Simulation summary

Compound; Symmetry; Case; Functional; Remark; Result
InIrMn2; F-43m, #216; -; HSE06; not the ground state; formation energy -0.26 eV/atom
ordered Cd0.2Hg0.4Zn0.4S; R3m, #160; -; PBEsol; -; electron band mass 0.07 m_e
argentous fluoride; P63/mmc, #194; -; r²SCAN; -; lowest zone-center optical phonon frequency (negative if imaginary) 63.51 cm^-1
MoTiSe2Te2; P2/m; -; r2SCAN+rVV10; -; bulk modulus B0 37 GPa
W6TaTi; Amm2, #38; -; SevenNet-0 (machine-learned potential); -; lowest zone-center optical phonon frequency (negative if imaginary) 66.15 cm^-1
GaAl2Zn9; P-1, #2; -; optB86b-vdW; -; electronic DOS in a window of about ±0.4 eV centered on the Fermi energy 0.278 states/eV per atom
Al2GaP2Sb; I-4m2, #119; -; HLE17; doubtful; hole conductivity effective mass (directional harmonic mean) 0.282 m_e
Ag3Mg2Ca; P4/mmm, #123; -; optPBE-vdW; -; formation energy -0.28 eV/atom
Cs2V2TeSSe4; P1; -; LDA; doubtful: it includes the strain energy of another functional's geometry; formation energy -0.83 eV/atom
Tl2BaS2Se2; Cccm, #66; -; MACE-MPA-0 (machine-learned potential); -; volume per atom 31.8 Å³/atom
ordered Cs0.75K0.25HO; P1, #1; -; PBEsol; doubtful: it relaxed to a cell whose proportions differ from the given one's by over 8%; calculated energy gap 3.75 eV
InZnAgZr; P4mm, #99; -; HSE06; -; volume per atom 19.0 Å³/atom
PbSnSi; P3m1, #156; -; r²SCAN; -; lowest zone-center optical phonon frequency (negative if imaginary) 25.44 cm^-1
La10PN; P2/m; -; PBEsol; without LO-TO splitting; highest optical phonon frequency at Γ 335 cm^-1
Al2TaTi3C2; P3m1, #156; -; PET-OMat-S (machine-learned potential); -; volume per atom 14.1 Å³/atom
YNa2SbSe4; P2/m, #10; -; MS2; -; hole conductivity effective mass (directional harmonic mean) 0.411 m_e
FeCaOS; P21, #4; +2.4% biaxial strain in the (100) plane, other dimensions held; HSE06; -; net magnetization 0.00 μ_B/atom
In7PAs6; R3m, #160; -; r²SCAN; -; formation energy -0.38 eV/atom
Mg2Zn2SeTe3; P-4m2; -; r²SCAN; without LO-TO splitting; highest optical phonon frequency at Γ 311 cm^-1
Pb2BeMgP4; I-4, #82; -; DD-PBE0; -; calculated energy gap 0.62 eV
MgSnTe2; R-3m; at 0.5 GPa; PET-OMAD-S (machine-learned potential); -; volume per atom 28.1 Å³/atom
Sn2HfS4Se2; Cm, #8; +1.2% biaxial strain in the (001) plane; r2SCAN+D3(BJ); -; "strain energy per atom 3.088 meV atom⁻¹; direction-averaged in-plane stress σip (positive for tension) 1.688 GPa"
W2NiCoAs4; P-3m1, #164; on the lattice of CoNiW2P4; r²SCAN; -; calculated energy gap 0.00 eV
WMoRhCu; Pmmm; -; MACE-MPA-0 (machine-learned potential); -; volume per atom 14.4 Å³/atom